MnPt$_{2}$Au in P4/mmm was studied in DFT-r2SCAN, where its average interband ε₂ between 800 and 2500 nm equals 24. Within DFT-r2SCAN, Rh$_{2}$HfAl in I4/mmm is found to have an average interband ε₂ between 800 and 2500 nm of 15.